Within SCAN, the cesium barium phosphide CsBaP (space group No. 216) is found to have a heat of formation of -0.70 eV/atom.

the lead arsenide PbAs (space group No. 12) (-4.5% [001] uniaxial strain) was studied in r2SCAN+rVV10, where its unit-cell parameter a equals 16.69 Å, its b-axis length equals 4.355 Å, its unit-cell parameter c equals 9.768 Å, its density ρ equals 7.980 g/cm^3, its average nearest-neighbor distance ⟨dNN⟩ equals 2.605 Å and its distance from arsenic to the closest atom in its first coordination shell equals 2.417 Å.

Within HSE06, the strontium hafnium iridium oxide Sr2HfIrO6 (space group No. 12) is found to have a net spin moment of 0.10 μB/atom.

Within GLLB-SC, fcc argon (remark: doubtful) is found to have a hole eff. mass (directional harmonic avg.) of 4.211 m_e.

Within PBEsol, ordered ZnSe0.5Te0.5 (space group No. 115) (remark: without LO-TO splitting) is found to have a highest optical phonon frequency at Γ of 195 cm-1.

Within r²SCAN, the zirconium tantalum carbide Zr4TaC5 (space group No. 87) is found to have a mean atomic volume of 12.6 A^3/atom.

Within r²SCAN, Co5Pd3 (space group Pmm2) is found to have a net spin moment of 1.32 μB/atom.

Within MACE-MPA-0 (machine-learned potential), LaLuSbBi (space group R3m) is found to have a heat of formation of -1.03 eV/atom.

Within AM05, TaTi2W3Al2 intermetallic (space group No. 5) is found to have a DOS within ~0.2 eV of EF of 1.114 states/eV per atom.

Within HISS, NbO2 (niobium(IV) oxide) (space group No. 141) is found to have a compression modulus of 225 GPa. Measurements on NbO2 (I41/a) find a bulk modulus of 235 GPa.

B1 yttrium(III) nitride (+2.25% [001]/[110] shear strain) was studied in HSE06, where its average nearest-neighbor distance ⟨dNN⟩ equals 2.441 Å, its distance from yttrium to the closest atom in its first coordination shell equals 2.441 Å and its longest Y–X distance (X = first-shell neighbor) equals 2.441 Å.

2H-tantalum(IV) selenide (space group No. 194) (-2.4% [1-100] uniaxial strain) was studied in HSE06+D3(BJ), where its DOS within ~0.2 eV of EF equals 0.604 states/eV per atom, its E_strained − E_unstrained equals 5.654 meV atom⁻¹ and its σ_uniaxial (tensile > 0) equals -3.764 GPa.